| crystal | symmetry | system | theory | remark | result |
|---|---|---|---|---|---|
| WSi₂C₃ | Imm2 | - | DFT-r2SCAN | - | formation energy 0.21 eV/atom |
| pseudobrookite TiSc₂O₅ (001) surface | - | 15.0 Å film | HSE03 | doubtful: it includes the strain energy of another functional's geometry | surface energy 1.16 J/m2 |